DFT results

amorphous Al2O3 capped with amorphous HfO2, Al atom (bonded to 1 H at 1.77 Å and 4 O at 1.81 to 1.87 Å; bonded to the added H; 5.3 Å into the amorphous Al2O3 from the other interface) at interstitial H (charge -1; 4.7 Å into the amorphous Al2O3 from the interface) in a stack by r2SCAN ΔSCF on HSE06 geometries (remark: atoms' shifts narrowly missed their lab check; one small model of the interface; the frozen core made Al's shifts 12% off in test molecules) -> Al 2p chemical shift from the average binding energy in the bulk-like region of the amorphous Al2O3 in the absence of the defect -0.48 eV